Calculated properties

Boltzmann equation in PET-OMAD, on a structure that the potential relaxed and DFT didn't predicts that orthorhombic GaO<sub>4</sub>Ta (#65) (temperature: 300) has a share of the lattice thermal conductivity that is tunnelling between modes at 300 K by the Boltzmann equation in a learned potential of 3 %, a share of the heat-carrying phonons' scattering that is by four-phonon collisions at 300 K by the Boltzmann equation in a learned potential of 8 % and a free path beyond which half of the heat is carried at 300 K by the Boltzmann equation in a learned potential of 27.4 nm.
r2SCAN meta-GGA gives CPbTi<sub>2</sub> MAX phase a volume of 15.6 Å³ per atom.
r2SCAN meta-GGA gives hexagonal CTlZr<sub>2</sub> (#194) a density of 8.92 g/cm³, an energy above competing phases of -66 meV/atom and a states at Fermi level of 0.27 per eV per atom. In experiments on CTlZr2 (P63/mmc), the density is 9.17 g/cm³ (M2AX (211 MAX phase), theoretical density from lattice parameters).
r²SCAN+rVV10 predicts that monoclinic Cl<sub>8</sub>ThZr (#5) has a magnetic moment of 0.00 μB per atom.